According to r²SCAN+rVV10, the polar Pca2₁ phase of ZrO2 with 6.25 cat.% Al and 6.25 cat.% Ta (cell and ions relaxed to zero stress, single Zr28Al2Ta2O64 SQS cell) (remark: not checked against measurements) has a unit-cell edge length a of 5.273 Å, a unit-cell edge b of 5.019 Å and a c-axis lattice constant of 5.056 Å.